Calculated properties

Q: What does r2SCAN give for the (001) surface of Be4Te3Se (P-4m2) (ending in half a plane of Be over Se, from the bulk band edges)?
A: The electron affinity χ is 3.11 eV.